crystal, space group, case, theory, remark, result
splitting of the germanium model compound GeF₃-GeH₃ at the Ge-Ge bond by the OH⁻ anion in water, -, "3 additional explicit water molecules, 1 M etchant, associative mechanism", PBE0-D3(BJ)/SMD//B3LYP-D4, "this method missed its lab check; no saddle was found, so a constrained structure stands in for it", ΔG at 25 °C from the separated reactants to the first transition state (Ge–O bond formation with hydrogen transfer) 37.2 kJ/mol
amorphous HfO2 with 6.7 OH per nm², -, "reaction O-[C4H12NSi]* + Hf(MeCp)2Me(OMe) → O-Hf(MeCp)2(OMe)* + [C4H12NSi]Me (Hf(MeCp)2Me(OMe) = methoxo(methyl)bis(methylcyclopentadienyl)hafnium) at a full inhibitor layer of bis(dimethylamino)dimethylsilane (bound by SiMe2(NMe2)2 + H* → SiC4H12N* + C2H7N; 1.7 per nm²), less one molecule per cell,, 1.19 nm² cell, gas at 10 Pa", transition-state theory on HSE06-D3(BJ)//r²SCAN+rVV10, not checked against measurements; an unconfirmed saddle; one patch of a glass that a learned potential made; other bonds change too; with estimated vibrations, "log10 k_fwd (k_fwd in s⁻¹, adsorbed reactant) at 250 °C -21.3"
H interstitial near the amorphous Al₂O₃/amorphous SiO₂ interface, -, "1.5 Å deep in the amorphous SiO₂ measured from interface #2, number of bonds: 1 to O for charge +1 e, 1 to Al for charge -1 e", HISS, one site in one model; a metastable level in HSE06; the same calculation in HSE06 missed its lab check, +1/0 CTL referenced to the VBM of amorphous Al₂O₃ 6.46 eV
WO3, P21/c, Fe on W's site, HSE06, this charge state isn't settled, "minimum Fe–O interatomic distance in charge state +2 1.67 Å; Fe off-site displacement, q = +2 0.91 Å; minimum Fe–O interatomic distance in charge state +1 1.65 Å; Fe off-site displacement, q = +1 0.52 Å; minimum Fe–O interatomic distance in charge state -3 1.86 Å; Fe off-site displacement, q = -3 0.05 Å"
isolated neutral He–Ba atom pair, -, "lowest state found, a positive value means Ba is the positive end of the dipole", scalar-relativistic r²SCAN, -, dipole moment μ at an interatomic distance of 0.1 Å 1.53 D; dipole moment μ at an interatomic distance of 0.125 Å 1.58 D; dipole moment μ at an interatomic distance of 0.15 Å 1.50 D; dipole moment μ at an interatomic distance of 0.2 Å 0.24 D; dipole moment μ at an interatomic distance of 0.25 Å 0.35 D; dipole moment μ at an interatomic distance of 0.3 Å 0.56 D
dicobalt hexacarbonyl tert-butylacetylene adsorbed on bare RuAl(110), -, "coverage 1.00 per nm², intact", r²SCAN+rVV10, "at best metastable, as a reacted form is lower in r2SCAN+rVV10", adsorbate net charge from Bader analysis -2.31 e; ΔWF on adsorption -0.08 eV
isolated neutral K–Pt atom pair, -, "CM-frame energies, classical scattering off the repulsive wall of the lowest electronic state found", scalar-relativistic PBE0, not checked against measurements, diffusion cross section at 100 eV 4.22 Å²; diffusion cross section at 300 eV 2.69 Å²; diffusion cross section at 1000 eV 1.50 Å²; diffusion cross section at 3000 eV 0.782 Å²
"O-doped GaN (P63mc, 2.08% of N sites substituted, 9.2×10²⁰ cm⁻³)", -, "periodic dopants in charge state q = 0, undoped lattice parameters from r2SCAN, w/o SOC", r²SCAN, not checked against measurements, doping-induced valence band edge shift (aligned at the host cores) -0.047 eV; VBM spectral weight 97 %; O character at the top of the valence band 0.4 %; dopant-induced CB edge shift (host-core reference) -0.139 eV; unfolded spectral weight of the conduction band minimum 98 %; atom-projected weight of O at the conduction band edge EC 1.6 %